Simulation summary

- tetragonal Ag2Se (silver(I) selenide) in I4/m: DFT (r2SCAN) rigidity modulus 5 GPa, elastic modulus 13 GPa
- monoclinic ThZr5Ni2 in Cm: DFT (r2SCAN) rigidity modulus 38 GPa, elastic modulus 100 GPa
- hexagonal Mn3Ga: DFT (r2SCAN) rigidity modulus 62 GPa, elastic modulus 149 GPa
- tetragonal CuAl2PN4 in I-42m: DFT (r2SCAN) rigidity modulus 119 GPa, elastic modulus 303 GPa
- orthorhombic Mn3B2 in Cmmm: DFT (r2SCAN) rigidity modulus 138 GPa, elastic modulus 311 GPa
- orthorhombic Mn22GaB6 in Imm2: DFT (r2SCAN) rigidity modulus 96 GPa, elastic modulus 220 GPa
- Li2MgNiO4 in I4/mmm: DFT (r2SCAN) rigidity modulus 94.1 GPa, elastic modulus 232 GPa
- MgBeSiC2 in P3m1: DFT (r2SCAN) rigidity modulus 135 GPa, elastic modulus 318 GPa
- tetragonal CoPt4Al3 in I4/mmm: DFT (r2SCAN) rigidity modulus 88 GPa, elastic modulus 232 GPa
- cubic Zr2MnRu in Fm-3m: DFT (r2SCAN) rigidity modulus 46 GPa, elastic modulus 121 GPa
- Zn3Fe2SiS8 in Aem2: DFT (r2SCAN) rigidity modulus 25 GPa, elastic modulus 64 GPa
- monoclinic SrCaFe2As3P in Pm: DFT-PBEsol rigidity modulus 49 GPa, elastic modulus 122 GPa
- Fe7V3O16 in Cm: r2SCAN+U rigidity modulus 71 GPa, elastic modulus 186 GPa
- orthorhombic VWB in Pnma: DFT (r2SCAN) rigidity modulus 202 GPa, elastic modulus 497 GPa
- cubic LiMn2Zn in F-43m: DFT (r2SCAN) rigidity modulus 36 GPa, elastic modulus 91 GPa
- tetragonal CrTiMoO6 in P-42_1m: r2SCAN+U rigidity modulus 114 GPa, elastic modulus 294 GPa
- monoclinic KCN (potassium cyanide) in C2/m: DFT (r2SCAN) rigidity modulus 10 GPa, elastic modulus 26 GPa
- orthorhombic Li2NiMn2AlO8 in P2_12_12_1: r2SCAN+U rigidity modulus 81 GPa, elastic modulus 206 GPa
- Th3P4-type trititanium tetranitride in I-43d: DFT (r2SCAN) rigidity modulus 50.1 GPa, elastic modulus 135 GPa
- layered LiVO2 in R-3m: r2SCAN+U rigidity modulus 82 GPa, elastic modulus 203 GPa
- orthorhombic ZrNBr (zirconium nitride bromide) in Pmmn: r2SCAN+rVV10 rigidity modulus 30 GPa, elastic modulus 73 GPa
- tetragonal Nd2Cu2O5 in P4_2/m: r2SCAN+U rigidity modulus 59 GPa, elastic modulus 157 GPa
- tetragonal Fe2Rh3Be4Si in P4/mmm: DFT (r2SCAN) rigidity modulus 114 GPa, elastic modulus 284 GPa
- triclinic AlVO3 in P-1: r2SCAN+U rigidity modulus 85 GPa, elastic modulus 222 GPa